First-principles data

| Crystal | Symmetry | Case | Functional | Remark | Substitution energy E_sub [eV] |
|---|---|---|---|---|---|
| rock-salt HfC | Fm-3m | Ir substituting for Hf, 1 in 16 | LDA | doubtful: it includes the strain energy of another functional's geometry | 4.56 |